crystal & space group & case & functional & remark & result \\
\hline
NH$_4$At & P-43m, #215 & phosphorus dopant on a nitrogen site, 1 out of 8 & hybrid DFT (HSE06) & - & calculated widest band gap in the vicinity of the Fermi level 3.379 eV; calculated highest occupied to lowest unoccupied eigenvalue gap 3.379 eV \\
Zr$_6$PtSb$_2$ & P31m, #157 & lead dopant on an antimony site, 1 out of 12 & hybrid DFT (HSE06) & - & substitution energy 1.45 eV \\
Zn2ZrGe2 & Cmcm & (001) surface, 5.7 Å film & DFT (r2SCAN) & doubtful & electronic density of states near the Fermi level (within about 0.2 eV) 0.513 states/eV per atom \\
BaCa$_2$As$_2$O$_8$ & R-3, #148 & neutral oxygen monovacancy (2-fold site), 26-atom supercell, elemental reference states & optB88-vdW & doubtful: it includes the strain energy of another functional's geometry & formation enthalpy 2.41 eV \\